With r²SCAN+rVV10, we obtain for triclinic AgTaF9 (No. 1) a volume per atom of 13.4 A^3/atom.